Computed values

Compound  Symmetry  System  experimental value  Theory  Remark  Maximum zone-center phonon frequency (no LO-TO splitting) [cm-1]
rutile (O2Ti)  -  +4.5% [110] uniaxial strain, lateral dimensions fixed  unstrained O2Ti (rutile, P42/mnm): highest zone-centre phonon = 826 cm⁻¹ (single crystal, B2g mode)  DFT (PBEsol)  without LO-TO splitting  756
Co3In2Pd3Sn2  Pmm2  -  -  PET-OMat-S (machine-learned potential)  without LO-TO splitting  278
AlGaSb2  R3m  -0.75% uniaxial strain parallel to [0001]  -  SevenNet-l3i5 (machine-learned potential)  without LO-TO splitting  266
Li2MgPb  P6_3/mmc  -  -  MACE-MPA-0 (machine-learned potential)  without LO-TO splitting  352